Calculated properties

Formula & Symmetry & Case & Theory & Remark & Result \\
\hline
Li2HgSiS2Se2 & Fmm2 & - & GGA-PBEsol & - & bulk modulus K 40 GPa \\
LuSi$_{2}$TaO$_{8}$ & I$\bar{4}$m2 & - & r²SCAN & - & V/N 10.8 Å³ per atom \\
Cs$_{2}$Pb$_{2}$Cl$_{5}$Br & Amm2 & - & BEEF-vdW & - & average electron effective mass 0.35 m_0 \\
Zr$_{2}$CN & P6$_{3}$/mmc & on the lattice of Nb2CN & GGA-PBEsol & - & density of states within about 0.2 eV of the Fermi energy 0.350 states/eV per atom \\
OsRuAs$_{4}$ & P2/m & - & r²SCAN & without LO-TO splitting & maximum zone-center phonon frequency (no LO-TO splitting) 313 cm^-1 \\
β-tungsten monoboride & Cmcm & -0.5% uniaxial strain along [001] & r²SCAN & - & density of states within about 0.2 eV of the Fermi energy 0.374 states/eV per atom; Fermi velocity averaged over the Fermi surface 7.006 10⁵ m/s; strain energy per atom 0.388 meV/atom; uniaxial normal stress (compression negative) -2.218 GPa \\
MgBeC$_{4}$ & Cmmm & - & r²SCAN & - & E$_{form}$ 0.47 eV atom⁻¹ \\
Be3MgCd2Se6 & C2 & - & r²SCAN & - & hole conductivity effective mass (directional harmonic mean) 0.395 m_0; highest zone-center phonon frequency of the computed cell 493.8 cm^-1; mixing energy relative to BeMgSe$_{2}$ and BeCdSe$_{2}$ in the P$\bar{4}$m2 structure -0.570 meV/atom \\
hexagonal-diamond Ge & P63/mmc & - & HSE & - & calculated band gap 0.44 eV \\
Ra$_{3}$SrTe$_{4}$ & Cmmm & - & GGA-PBEsol & - & hole conductivity effective mass (directional harmonic mean) 0.356 m_0; G$_{H}$ 17.01 GPa; Young's modulus (Voigt–Reuss–Hill average) 43.18 GPa; Poisson's ratio (Voigt–Reuss–Hill average) 0.270; speed of sound (longitudinal, polycrystalline) 2.965 km/s \\
In$_{2}$PSb & R3m & at 6 GPa & r²SCAN & - & V/N 27.6 Å³ per atom \\
V$_{3}$Cr & P4/mmm & - & HSE & - & density of states within about 0.2 eV of the Fermi energy 1.028 states/eV per atom; Fermi velocity averaged over the Fermi surface 4.455 10⁵ m/s; elastic tensor component C$_{11}$ 300.7 GPa; elastic tensor component C$_{12}$ 229.8 GPa; elastic tensor component C$_{13}$ 169.6 GPa; elastic tensor component C$_{33}$ 243.5 GPa \\
NaK2F3 & I4/mmm & - & BLYP+SOC & doubtful: it includes the strain energy of another functional's geometry & E$_{form}$ -2.79 eV atom⁻¹ \\
InAl$_{2}$GaP$_{3}$As & Amm2 & - & PBEsol+D3 & - & V/N 21.9 Å³ per atom \\
Zr$_{3}$NbGa$_{2}$C$_{2}$ & P3m1 & - & revTPSS & doubtful: it includes the strain energy of another functional's geometry & E$_{form}$ -0.80 eV atom⁻¹ \\
PtAl4Si & R-3m & - & HSE & doubtful: the k-mesh, or the interpolation on it, may be too coarse & density of states within about 0.2 eV of the Fermi energy 0.237 states/eV per atom \\